GaYN2 in P-4m2 by HSE06@PBE → computed bandgap energy 1.58 eV